DFT (LDA) run on CoMgO6Ti2 (R3) finished: maximum atom-resolved spin moment = 2.476 μ_B